{"compound": "monoclinic GaAl4BP6", "space_group": "Cm", "method": "GGA-PBEsol", "electron band mass [mₑ]": 0.38}